Simulation summary

Compound; Symmetry; System; Method; Result
AgF3; Im-3, #204; neutral Cu interstitial (Cu_i), calculated in a cell of 32 atoms; DFT-r2SCAN; maximum displacement of a host atom from its unrelaxed position 1.667 Å
ZnCd2Te3; C2, #5; (100) surface, 20.2 Å thin film; HISS+SOC; computed band gap 2.01 eV